DFT results

With PBEsol on r2SCAN+rVV10 geometries, we obtain for lead- and tantalum-doped TiO2 anatase (1 Pb and 2 Ta in place of titanium in 16 formula units) (most favorable arrangement found, P1 symmetry, no external stress, a ≤ b in the ideal anatase frame) (remark: not checked against measurements) a site-averaged aa component of the Ti Born effective charge tensor of 6.14 e, an average Born effective charge of Ti along the b axis of 6.20 e, an average c-axis Born charge of titanium of 5.27 e, a site-averaged aa component of the Ta Born effective charge tensor of 7.13 e, an average Born effective charge of Ta along the b axis of 7.63 e and an average c-axis Born charge of tantalum of 6.76 e.
Calculations on anatase TiO2 with 1 C for Ti in 16 formula units (stress-free, space group P1, the ideal anatase cell's axes a ≤ b) with PBEsol on r2SCAN+rVV10 geometries (remark: not checked against measurements) yield a site-averaged aa component of the Ti Born effective charge tensor of 6.39 e, an average Born effective charge of Ti along the b axis of 6.02 e, an average c-axis Born charge of titanium of 5.52 e, a site-averaged aa component of the C Born effective charge tensor of 2.00 e, an average Born effective charge of C along the b axis of 3.02 e and an average c-axis Born charge of carbon of 3.12 e.